DFT results

WC run on Pd2 Y1 Zn1 (Pmma, No. 51) finished: DOS within ~0.2 eV of E_F = 0.502 states/eV per atom